First-principles data

Experiment gives V2O5 (Pmmn) a formation enthalpy of -1551 kJ/mol (orthorhombic, 298 K). Within DFT-LDA, orthorhombic V₂O₅ in Pmmn, orthorhombic (remark: doubtful: it includes the strain energy of another functional's geometry) is found to have a heat of formation of -2.6 eV atom⁻¹.
AgAu₃In₄Sn₄ in P4̄3m, cubic was studied in MACE-MPA-0 (machine-learned potential), where its heat of formation equals -0.2 eV atom⁻¹.
Within HSE12, HfW₃Pd₄Si₄ in Pm, monoclinic is found to have a mean density of states in a window of roughly ±0.4 eV centred on EF of 0.291 states/eV per atom.
Within PET-MAD-S 1.6 (machine-learned potential), Zr₈Cu in I4/mmm, tetragonal (remark: doubtful: it relaxed to a cell whose proportions differ from the given one's by over 8%) is found to have a softest optical mode frequency at q = 0 (negative if unstable) of 68.22 cm-1.
ZnCd₄SeS₄ in P1, triclinic was studied in HSE, where its volume per atom equals 25 A^3/atom.
Within r²SCAN+rVV10, O substituting for Cl in CdSnSCl2 in Cmcm (1 in 12) is found to have a total magnetic moment per cell of 1 Bohr magnetons and a largest local spin magnetic moment μ_spin of 0.142 Bohr magnetons.
the Nb₂IrPd(110) surface in P4/mmm, tetragonal (7.9 Å thick layer) was studied in v2-sregTM, where its work function φ equals 4.2 eV.
The (001) surface of RbHgBr3 in C2/m (20.4 Å film) was studied in HSE, where its γ_surf equals 0.1 J m-2.
the Y₃PtIn₃Sn₂(101̄0) surface in P6̄2m, hexagonal (6.5 Å thick layer) was studied in r²SCAN+D3(BJ)-ATM, where its mean density of states in a window of roughly ±0.2 eV centred on EF equals 0.421 states/eV per atom.
Ba₃Cu₂O₆ in I4/mmm, tetragonal was studied in GGA-PBEsol, where its heat of formation equals -1.8 eV atom⁻¹.
Within HSE, Ba substituting for Ca (site 2 of 2) in two-layer pseudowollastonite (CaSiO3) in C2/c (1 in 6) is found to have a substitution energy of 0.5 eV.
Rb substituting for K in CsKSb3 in Fmmm (1 in 6) was studied in PET-OMat-S (machine-learned potential), where its substitution energy equals 0.0 eV.